cubic triniobium aluminide (space group No. 223), antisite disorder, long-range order parameter S = 0.75, with 1 fully ordered and 0 fully disordered, static lattice, directionally averaged; r2SCAN + Kubo-Greenwood on PBEsol geometries (remark: not checked against measurements); residual electrical resistivity 85.0 uOhm cm